DFT results

1. bare Ru(0001), surface Ru atom (bonded to 9 Ru, and to O of the adsorbate; level with the adsorbate-free surface's top heavy atom; one of 2 alike) beside intact adsorbed HCHO, coverage 0.99 per nm²: PBEsol ΔSCF on r²SCAN+rVV10 geometries Ru 3d5/2 BE (vs. E$_{F}$, one-point calibration to experiment) 279.82 eV, ΔBE(Ru 3d5/2) vs. the substrate peak -0.17 eV
2. bare RuAl(110), surface Ru atom (bonded to 6 Al and 4 Ru, and to 2 C of the adsorbate; 0.2 Å above the adsorbate-free surface's top heavy atom) beside reacted MgCp2 (split into C5H5Mg (on Al and Ru) and C5H5 (on Ru)), coverage 1.00 per nm²: RPBE ΔSCF on r²SCAN+rVV10 geometries (remark: its lab check passed, but had no case like this; its calibration, in a metal, may not carry over; other products may be lower) Ru 3d5/2 BE (vs. E$_{F}$, one-point calibration to experiment) 279.01 eV